Simulation summary

At the PBEsol level, rhombohedral Ca₂Pd₃Ag [R3̄m] shows an in-plane ρλ product of 15.77 10⁻¹⁶ Ω m², an out-of-plane (c-axis) ρλ product of 14.93 10⁻¹⁶ Ω m², a ν_VRH of 0.317, a polycrystalline longitudinal elastic wave velocity vl of 4.556 km/s, a polycrystalline transverse sound velocity of 2.361 km/s and a Debye temperature derived from elastic moduli of 295.1 K.